Relaxed structures from a DFT study of the gas-phase protolysis SiH3N(CH3)2 + CH3C(O)OH → SiH3OC(CH3)(O) + HN(CH3)2

They can include metastable forms and fragments. Learned potentials proposed many of the starting structures.

The products' complex (4 C, 13 H, 1 N, 2 O and 1 Si atoms, singlet), relaxed in ωB97X-D3(BJ):
21
pbc="F F F"
C 1.072 -1.063 -2.439
H 1.851 -0.288 -2.38
H 0.98 -1.393 -3.488
H 1.385 -1.913 -1.817
N -0.178 -0.51 -1.915
C -0.683 0.605 -2.72
H -0.83 0.327 -3.778
H -1.636 0.957 -2.301
H 0.042 1.431 -2.669
Si 0.058 0.098 0.22
H 1.042 1.035 -0.378
H 0.472 -1.318 0.351
H -1.376 0.437 0.056
C -0.077 0.625 4.203
H -0.678 0.116 4.967
H 0.995 0.498 4.418
H -0.287 1.706 4.216
C -0.388 0.067 2.834
O 0.314 0.645 1.862
O -1.196 -0.819 2.631
H -0.881 -1.242 -1.875

The reactants' complex (4 C, 13 H, 1 N, 2 O and 1 Si atoms, singlet), relaxed in ωB97X-D3(BJ):
21
pbc="F F F"
C 0.885 -1.758 0.026
H 1.485 -1.159 0.728
H 0.171 -2.361 0.608
H 1.559 -2.444 -0.521
N 0.159 -0.863 -0.882
C 1.068 -0.015 -1.659
H 1.753 -0.611 -2.291
H 0.489 0.657 -2.311
H 1.669 0.603 -0.973
Si -1.146 -1.593 -1.779
H -2.044 -2.268 -0.81
H -0.657 -2.6 -2.766
H -1.858 -0.515 -2.507
C -0.637 2.534 2.569
H -1.353 2.029 3.234
H 0.168 2.992 3.157
H -1.191 3.31 2.019
C -0.061 1.538 1.592
O 1.124 1.301 1.474
O -1.007 0.939 0.863
H -0.577 0.287 0.23
